Calculated properties

| Crystal | Space group | Functional | Remark | Net moment [μB per atom] |
|---|---|---|---|---|
| LaN₄Y₃ | P4/nmm, #129 | r2SCAN | - | 0.00 |
| Lu2O2S | P-3m1 | r2SCAN+rVV10 | - | 0.00 |
| PbPt₃Sn₅ | C2/c, #15 | r2SCAN | - | 0.00 |
| BaBi₄Te₄ | P-3m1, #164 | r2SCAN+rVV10 | - | 0.00 |
| MgTe | Pa-3 | r2SCAN+rVV10 | - | 0.00 |
| ordered GeSe₀.₈₇₅S₀.₁₂₅ | Cc, #9 | optB86b-vdW | - | 0.00 |
| Ho5Tm3Ir2Al2 | F-43m | r2SCAN | 4f moments left out | 0.00 |
| BiVO4 | P21/m | r2SCAN | - | 0.00 |
| Ba15EuNi16O32 | Pm | HSEsol | the magnetic order is undecided | 0.11 |
| Ga₂Se₄Si | I222, #23 | r2SCAN+rVV10 | - | 0.00 |
| CuO₁₄Pb₃Ru₄ | R-3m, #166 | r2SCAN | the magnetic order is undecided | 0.14 |
| NaIrO3 | Cmcm | r2SCAN | - | 0.00 |
| C₆GeLi₂Zn | P-6m2, #187 | r2SCAN | - | 0.00 |
| GaAlAs2 | Pmc21 | r2SCAN | - | 0.00 |
| Al₃Fe₅ | Pmmm, #47 | r2SCAN | - | 1.50 |
| As₂FeGaO₈ | C2/m, #12 | r2SCAN+U | - | 0.00 |
| NiO₃Sr | Pnma, #62 | r2SCAN+rVV10 | - | 0.00 |
| GeMo₂Si₅W | Cmmm, #65 | r2SCAN | - | 0.00 |
| NaSi₇Te₇Zr₇ | Fmmm, #69 | r2SCAN | - | 0.00 |
| MgScTa2N4 | P-3m1 | r2SCAN | - | 0.00 |
| Na₂SSe₂Sn | C2/m, #12 | r2SCAN | - | 0.00 |
| Ba2HgWO6 | I4/m | r2SCAN | - | 0.00 |
| Ga₃S₁₁TeY₁₅ | P1, #1 | r2SCAN | - | 0.00 |
| O₈V₃Zn | C2/m, #12 | r2SCAN+U | the magnetic order is undecided | 0.08 |
| C₄OZr₅ | R-3m, #166 | r2SCAN | - | 0.00 |
| Ca₂Cd₂S₅Sr | R3m, #160 | r2SCAN+rVV10 | - | 0.00 |
| B₂MnRh | Amm2, #38 | r2SCAN | - | 0.76 |
| Mo₁₅Se₁₉ | P6₃/m, #176 | r2SCAN | - | 0.00 |
| CaLu₂O₄ | P4₁22, #91 | r2SCAN | - | 0.00 |
| Ga₆HfMo | Cmmm, #65 | r2SCAN | - | 0.00 |
| IrLiMgRuSi₂ | P222₁, #17 | r2SCAN | - | 0.00 |
| Hf₁₅O₄₈PoSr₁₆ | P-1, #2 | r2SCAN0 | - | 0.00 |